Simulation summary

DFT-PBEsol predicts that alpha-zinc phosphide (P42/nmc) (uniaxial strain ε = -1.2% along [001]) has a strain energy Es of 0.587 meV/atom and a uniaxial tensile stress (negative in compression) of -0.479 GPa.
DFT-PBEsol gives In5P3Sb2 (Imm2) (+4.5% biaxial (001) strain at constant perpendicular cell length) a strain energy Es of 39.29 meV/atom and a mean biaxial stress (tension positive) of 4.408 GPa.
PET-OMAD-S (machine-learned potential) predicts that InAlAs2 (P3m1) (-3% biaxial (11-20) strain at constant perpendicular cell length) has a strain energy Es of 21.42 meV/atom and a mean biaxial stress (tension positive) of -4.746 GPa.
DFT-PBEsol predicts that LaTaN2O (Fmmm) (+1.5% biaxial strain in the (100) plane) has a strain energy Es of 8.693 meV/atom and a mean biaxial stress (tension positive) of 7.351 GPa.
MACE-MPA-0 (machine-learned potential) predicts that LaScAl2O6 (Imm2) ((001) plane strained biaxially by -0.8%) has a strain energy Es of 1.550 meV/atom and a mean biaxial stress (tension positive) of -2.981 GPa.
vdW-DF-cx predicts that Cu2HgSnSSe3 (Cm) (uniaxial strain ε = -0.5% along [001]) has a strain energy Es of 0.092 meV/atom and a uniaxial tensile stress (negative in compression) of -0.233 GPa.
MACE-MPA-0 (machine-learned potential) predicts that KLiNb2S6 (R3) ((10-10) plane strained biaxially by +2%) has a strain energy Es of 2.847 meV/atom and a mean biaxial stress (tension positive) of 0.843 GPa.
SevenNet-l3i5 (machine-learned potential) predicts that Hg4ZnSe4Te (Imm2) ((001) plane strained biaxially by -2%) has a strain energy Es of 2.935 meV/atom and a mean biaxial stress (tension positive) of -0.773 GPa.
SevenNet-l3i5 (machine-learned potential) gives Cu2InAlO4 (P2/m) ((100) plane strained biaxially by +1%) a strain energy Es of 1.587 meV/atom and a mean biaxial stress (tension positive) of 2.106 GPa.
EAM (force field) gives Ti2Cu3 (Cmcm) (+1.5% [001]/[100] shear strain) (remark: doubtful: it relaxed to a cell whose proportions differ from the given one's by over 8%) a strain energy Es of 0.791 meV/atom and a shear stress component of 1.199 GPa.
SevenNet-l3i5 (machine-learned potential) predicts that InAlTe2 (Cm) (under uniaxial strain of +3% in the [100] direction, other dimensions fixed) has a strain energy Es of 3.553 meV/atom and a uniaxial tensile stress (negative in compression) of 1.084 GPa.
EAM (force field) gives MoNiAg2Al6 (Amm2) (under uniaxial strain of -3% in the [100] direction, other dimensions fixed) (remark: doubtful: it relaxed to a cell whose proportions differ from the given one's by over 8%) a strain energy Es of 7.031 meV/atom and a uniaxial tensile stress (negative in compression) of -4.442 GPa.